Simulation summary

Calculations on Ga₃B₂P₃Sb₂ [R3m] with MS-B86bl yield a mean density of states in a window of roughly ±0.4 eV centred on E_F of 0.122 states/eV per atom.